{"formula": "orthorhombic Ba5O4", "sg": "Immm", "case": "spin-orbit: if heavy", "xc": "r²SCAN", "logarithmic mean energy of the phonons that couple in r2SCAN, with any correction for spin-orbit coupling [meV]": 12.6, "London penetration depth without defects [nm]": 92, "coherence length without defects in r2SCAN, with any correction for spin-orbit coupling [nm]": 1862, "product of λ and the phonons' mean square energy in r2SCAN, with any correction for spin-orbit coupling [meV²]": 133}
{"formula": "orthorhombic Cs3VTe3S", "sg": "Pnma", "case": "temperature: 300", "xc": "r2SCAN+rVV10", "lattice thermal conductivity along c at 300 K by the Boltzmann equation in r2SCAN [W/(m K)]": 0.28}
{"formula": "monoclinic V2Mo2O11", "sg": "C2/m", "xc": "r2SCAN+U", "remark": "without LO-TO splitting", "top optical phonon [cm-1]": 1029}
{"formula": "MnRuSn", "sg": "P21/m", "xc": "r²SCAN", "energy of formation [eV/atom]": -0.12}
{"formula": "orthorhombic (BF3)(PF3)", "sg": "P2_12_12_1", "xc": "r2SCAN+rVV10", "energy of formation [eV/atom]": -2.75}
{"formula": "L10 PdZn(211) slab", "sg": "P4/mmm", "xc": "r²SCAN", "surface energy [J/m2]": 1.58}
{"formula": "rhombohedral indium(III) hydroxide", "sg": "R-3", "xc": "r²SCAN", "net moment [μB/atom]": 0.00}
{"formula": "MoSCl", "sg": "F-43m", "xc": "QSGW with the vertex", "band gap by QSGW with the vertex [eV]": 2.00, "least direct gap by QSGW with the vertex [eV]": 2.00}
{"formula": "monoclinic Ni2GeTe3", "sg": "P2_1", "xc": "r2SCAN+rVV10", "net moment [μB/atom]": 0.00}
{"formula": "rhombohedral Na6LiSc14As7S14", "sg": "R-3", "xc": "r2SCAN+rVV10", "volume [Å³/atom]": 20.2}
{"formula": "LuHO", "sg": "F-43m", "xc": "DD-r2SCANH with spin-orbit coupling", "excess of the least direct gap over the band gap by DD-r2SCANH [eV]": 0.55}
{"formula": "trigonal BeB2N2", "sg": "P3m1", "xc": "r²SCAN", "bulk modulus [GPa]": 284}